Simulation summary

a single Ru adatom on 1 ML pseudomorphic Pd/Cu(100) was studied in transition-state theory on PBEsol with r²SCAN+rVV10's prefactor (remark: not checked against measurements; the adatom is metastable, as it's lower once it enters or rearranges the surface; the adatom is partly embedded, or the surface buckles under it; probably depends on the cell's size; the added element's arrangement is assumed; the prefactor is assumed, and may be tenfold off), where its Γ_ex per path for adatom exchange with a surface atom at 25 °C equals 0.035 s⁻¹, its Γ_ex per path for adatom exchange with a surface atom at 100 °C equals 23 s⁻¹, its Γ_ex per path for adatom exchange with a surface atom at 250 °C equals 37000 s⁻¹ and its Γ_ex per path for adatom exchange with a surface atom at 400 °C equals 2.2e+06 s⁻¹.